Simulation summary

pristine CoSi<sub>2</sub>(111) terminated by a complete Si–Co–Si triple layer, intact adsorbed MeSH, at a coverage of 0.91/nm² / r2SCAN on r2SCAN+rVV10 geometries / post-adsorption work function φ: 4.45 eV
H<sub>3</sub>O⁺-promoted hydrolysis of the Si–O bond in the Ti silicate model cluster Si(OH)<sub>3</sub>-OTi(OH)<sub>3</sub> in water, 1 M etchant, 3 more waters treated explicitly, associative channel / ωB97M-V/SMD//B3LYP-D4 (remark: this method missed its lab check; the metal has fewer neighbors than in many solids, so may react far more easily than its film; the metal may hold too few waters; forms with a further bridge, which can be much lower, were left out) / ΔG‡ component at 25 °C from the electronic energy in vacuum: -92.8 kJ mol⁻¹ / continuum solvation component of the Gibbs free energy barrier at 25 °C: 73.3 kJ mol⁻¹ / zero-point energy contribution to the Gibbs free energy of activation at 25 °C: 20.2 kJ mol⁻¹ / thermal enthalpy contribution to the Gibbs free energy of activation at 25 °C: -8.5 kJ mol⁻¹ / entropic contribution (−TΔS‡) to the Gibbs free energy of activation at 25 °C: 73.3 kJ mol⁻¹
splitting of Ti(OH)<sub>3</sub>-OTi(OH)<sub>3</sub> (TiO<sub>2</sub> model cluster) at the Ti–O bond by H<sub>2</sub>O<sub>2</sub> (its O–O bond remaining unbroken) under aqueous conditions, 3 extra explicit H2O, [etchant] = 1 M, incoming ligand coordinates to the metal first / ωB97M-V/SMD//B3LYP-D4 (remark: this method missed its lab check; includes the metal's uptake of water; the metal may hold too few waters; forms with a further bridge, which can be much lower, were left out) / electronic energy of the third intermediate relative to the separated reactants (with the bond whole and a new group other than water on the metal): -112.5 kJ/mol / ΔE<sub>elec</sub> of hydrogen-transfer TS4 relative to infinitely separated reactants: -40.4 kJ mol⁻¹ / electronic energy of the fourth intermediate relative to the separated reactants (with the bond whole and a new group other than water on the metal): -104.4 kJ/mol / electronic energy of the fifth saddle point (breaking of the titanium–oxygen bond) measured from the separated-reactant limit: -67.0 kJ mol⁻¹ / electronic energy of the product complex relative to the isolated reactants: -84.8 kJ mol⁻¹
interstitial hydrogen in low-density amorphous InGaZnO<sub>4</sub> (4.75 g/cm³), E<sub>F</sub> = E<sub>CBM</sub>, μ = ½E(H<sub>2</sub>) / hybrid DFT (HSE06) (remark: a learned potential made the glass; the activation energy is too high, to judge by measurements) / std. dev. over samples of the combined lowest formation energy and long-range migration barrier, charge +1: 0.10 eV
interfacial Si dangling bond with two Si and one Ge neighbours at HfO<sub>2</sub>/SiO<sub>2</sub> on Si<sub>0.75</sub>Ge<sub>0.25</sub>(001) coherently strained to Si, 0.4 Å into the Si0.75Ge0.25 from interface 1, the upper (001) face of Si0.75Ge0.25 against SiO2, total charge 0, reaction: among the atoms of Si• + HF, a step that breaks Ge-Si, Hf-F and O-H and forms Si-F and Si-H / DFT (r2SCAN) (remark: one path at one site in one model; a more direct path may be much lower; not checked against measurements) / saddle-point energy relative to the neutral dangling bond and HF at infinite separation: 0.95 eV
O* + H<sub>2</sub>* → H* + OH* on Ru(0001) / RPBE//rev-vdW-DF2 / barrier height from the separately adsorbed reactants: 1.08 eV
OsAl [Pm-3m, no. 221], B bound to the Os vacancy, B next to 7 Os and 1 Al, one Al atom moved from its own site to a site of Os, including the vacancy's formation, B taken from α-rhombohedral B, removed Os referred to the pure element / DFT (r2SCAN) (remark: not checked against measurements) / dissolution energy neglecting zero-point vibrations: 1.91 eV
bimolecular gas-phase insertion step SiCl<sub>2</sub> + MoO<sub>2</sub>I<sub>2</sub> → MoO<sub>2</sub>(SiCl<sub>2</sub>I)I / PBE0-D3(BJ)//ωB97X-D3(BJ) (remark: the same calculation in ωB97M-V missed its lab check on transition metals' reaction enthalpies; a species has a lower, rearranged form) / enthalpy of reaction at 298 K: -117.0 kJ mol⁻¹
M-phase (P21/c) Hf<sub>0.5</sub>Zr<sub>0.5</sub>O<sub>2</sub> (011) film with 5 layers of metal ions and vacuum on both sides, interleaved Hf and Zr atomic planes, adsorbate-free / HSE06 on r2SCAN+rVV10 geometries (remark: not checked against measurements; the k-mesh can miss a band edge) / bulk-referenced EA on the higher-vacuum-level side of the slab: 2.07 eV / bulk-referenced electron affinity (lower-vacuum-level side): 1.66 eV
the reaction CH3CHCHC* → CH3CCHC* + H* on Co(0001) / harmonic transition-state theory on RPBE//rev-vdW-DF2 / log10(k<sub>1</sub>/s⁻¹), forward step, T = 200 °C: 8.0 / log10(k<sub>1</sub>/s⁻¹), forward step, T = 300 °C: 9.0 / log10(k<sub>1</sub>/s⁻¹), forward step, T = 400 °C: 9.6 / 300 °C reverse rate constant per site at unit coverages, log10(k/s⁻¹): 8.8
GaSb (gallium antimonide) [F-43m, no. 216], Frank partial bounding an intrinsic stacking fault, b = 1/3⟨111⟩, line direction ⟨110⟩, stacking fault on (111), lowest-energy core structure found, dislocation dipole array with core separation 18 Å / DFT (r2SCAN) (remark: not checked against measurements) / pre-logarithmic factor of the dislocation elastic energy: 0.293 eV/Å / average excess volume per unit length of the Ga-core and Sb-core dislocations: 3.5 Å³/Å
6.25 cat.% La + 6.25 cat.% Sc co-doped tetragonal HfO<sub>2</sub> (P42/nmc) with compensating O vacancies on 3.12% of O sites, stress-free, Hf<sub>28</sub>La<sub>2</sub>Sc<sub>2</sub>O<sub>62</sub> SQS supercell, one configuration / r2SCAN+rVV10 (remark: the tetragonal cell is distorted, and is tetragonal only on average) / V/N<sub>cation</sub>: 33.39 Å³
(100)-oriented CsCl-type RuAl surface ending in a layer of Al and carrying one O adatom per simulation cell, simulation cell covering 142 Å² of surface / DFT (r2SCAN) / avg. Al-O bond length, deposit–substrate: 1.77 Å
tetragonal zirconia, Ar<sub>i</sub> / DD-RSH-CAM / distance between Ar and its nearest neighbor Zr in the +4 charge state: 2.45 Å / distance between Ar and its nearest neighbor O in the +2 charge state: 2.36 Å / distance between Ar and its nearest neighbor O in the 0 charge state: 2.41 Å / distance between Ar and its nearest neighbor O in the -1 charge state: 2.41 Å
amorphous MoO<sub>3</sub> with 4.1 OH/nm² (model of the native oxide on Mo), inhibitor layer of butanal (bound by butanal → C4H8O*), surface cell area 1.46 nm² / HSE06-D3(BJ)//r2SCAN+rVV10 (remark: r2SCAN+rVV10 missed its lab check on layers' densities and losses; one patch of a glass that a learned potential made; some protons have moved; this layer may not form) / areal density at saturation (limit: no sites left, or further molecules bound more than 0.5 eV less strongly than the first): 4.8 molecules per nm²
the gas-phase reaction ZrF(OMe)3 → Zr(OMe)3 + F / a collision-limit estimate on CCSD(T)//PBE0-D3(BJ) (remark: not checked against measurements) / log10 of an upper bound on the high-pressure rate constant in s⁻¹ at 200 °C: -53.0 / log10 of an upper bound on the high-pressure rate constant in s⁻¹ at 300 °C: -40.6 / log10 of an upper bound on the high-pressure rate constant in s⁻¹ at 400 °C: -31.9